We ran r2SCAN on the I$_\text{i}$ defect in Cu in Fm$\bar{3}$m (most stable site, I takes a site of Cu and pushes that atom out, I next to 13 Cu, host Cu displaced off the lattice sites) and found that its closest I-Cu contact is 2.68 Å and its I–vacancy distance (vacancy on the nearest ideal Cu site) is 0.04 Å.